Crystal; Space group; Theory; Calculated band gap [eV]
MgZnIn; P-62m; r2SCAN-L; 0.00
Ag2 In1; C2/c, no. 15; r2SCAN meta-GGA; 0.00